Computed values

Q: What does HSE give for RbTlHfSe3 (P21/m)?
A: The computed single-layer band gap is 2.10 eV.

Q: What does r2SCAN+rVV10 give for Nb₂RhTe₆ (C2/m, No. 12)?
A: The computed single-layer band gap is 0.00 eV.

Task: estimate the HSE result for C13H9ClCu2N4 (P-1).
Answer: computed single-layer band gap 2.86 eV

Task: estimate the HSE result for InBr₂F (Immm, No. 71).
Answer: computed single-layer band gap 4.22 eV

Q: What does HSE give for ordered CrSeI₀.₅Br₀.₅ (Pmm2, No. 25)?
A: The computed single-layer band gap is 1.09 eV.

Task: estimate the HSE result for Ni(ClO₄)₂ (R-3, No. 148).
Answer: computed single-layer band gap 5.55 eV

Q: What does HSE give for ZnZrCl₆ (P-31c, No. 163)?
A: The computed single-layer band gap is 4.66 eV.

Q: What does HSE give for MgBr₂ (P-3m1, No. 164)?
A: The computed single-layer band gap is 6.11 eV.